Calculated properties

SrZnB₂O₅ (space group #5), neutral Ar at an interstitial site, 27-atom supercell, referenced to the pure elements; r2SCAN; formation enthalpy 2.93 eV
Cs2PbGeBr6 (space group I4/mmm), Cl substituting for Br, 1 in 18; HSE06; substitutional energy -0.30 eV